Simulation summary

initially clean Ag(111) after adsorption of 6.9 I atoms per nm², 0.86 nm^2 surface supercell; r2SCAN+rVV10 (remark: a rebuilt layer, which a real surface needn't reach; from a provisional projection); ICOHP prior to modification, averaged over the intact Ag–Ag back bonds of a lifted surface Ag that ends up bound to 3 added I -0.67 eV; bond-averaged ICOHP of the back bonds to Ag left intact by the modification (modified surface, outwardly displaced surface Ag bound to 3 added I) -0.55 eV